First-principles data

diamond cubic Si (Fd-3m), Ga on Si's site next to Se on Si's site, charge +1 by r2SCAN (remark: such values missed their lab check; one k-point can split like atoms by about 0.3 eV; the frozen core may make Si's shifts 10 to 20% too large) -> initial-state Si 2p binding-energy shift from the perfect crystal (mean over 3 atoms 3.0 Å from the defect's centre) -0.06 eV, initial-state Si 2p binding-energy shift from the perfect crystal (mean over 2 atoms 3.1 Å from the defect's centre) 1.20 eV, initial-state Si 2p binding-energy shift from the perfect crystal (one atom 3.2 Å from the defect's centre) 1.18 eV, initial-state Si 2p binding-energy shift from the perfect crystal (mean over 5 atoms 4.1 Å from the defect's centre) 0.39 eV, initial-state Si 2p binding-energy shift from the perfect crystal (mean over 3 atoms 4.8 Å from the defect's centre) 0.14 eV, initial-state Si 2p binding-energy shift from the perfect crystal (mean over 3 atoms 5.0 Å from the defect's centre) 0.38 eV
4H-SiC, phosphorus substituting for carbon paired with fluorine substituting for carbon (P_C–F_C), polytype 4H, defect charge 0, C position with 4-fold Si coordination at 1.89 Å by r2SCAN (remark: such values missed their lab check; the frozen core may make Si's shifts 10 to 20% too large) -> initial-state Si 2p binding-energy shift from the perfect crystal (one atom 3.6 Å from the defect's centre) 0.05 eV